## Bi3InS6 (R3m), +4.5% (0001) biaxial strain
PET-MAD-S 1.6+D3(BJ) (machine-learned potential) results
volume: 25.9 Å³/atom

## LaScNi2Sn2 (P-3m1), at 2 GPa
DFT-PBEsol results
volume: 19.9 Å³/atom